DFT-PBE run on zirconium titanium nitride (ZrTi2N3) (I4/mmm) (remark: doubtful: it includes the strain energy of another functional's geometry) finished: E_form = -1.9 eV atom⁻¹
DFT-PBEsol run on ordered Sc0.75In0.25N (C2/m) finished: E_form = -1.5 eV atom⁻¹